Computed values

DFT (r2SCAN) gives Ni₃Pt₆CoFe₂ (C2/m) a mean interatomic distance between iron and its 12 nearest neighbouring atoms of 2.672 Å and a mean interatomic distance between cobalt and its 12 nearest neighbouring atoms of 2.673 Å.
DFT (r2SCAN) predicts that Ni₃Pt₆Co₂Fe (C2/m) has a mean interatomic distance between iron and its 12 nearest neighbouring atoms of 2.667 Å and a mean interatomic distance between cobalt and its 12 nearest neighbouring atoms of 2.667 Å.
DFT (r2SCAN) gives Ni₈CoFeMn₂ (Fmmm) (remark: not the ground state) a mean interatomic distance between iron and its 12 nearest neighbouring atoms of 2.492 Å.